Computed values

HSE gives a complex of substitutional Au and an interstitial vanadium atom in diamond cubic silicon (charge 0, spin 1, about C3v symmetry, nucleus: V with 9 Si at 2.46 to 2.75 Å and 1 Au at 2.58 Å, part of the defect and with the most spin) (remark: not checked against measurements) a ⁵¹V quadrupolar coupling constant of -1.12 MHz and an electric field gradient asymmetry parameter of 0.00.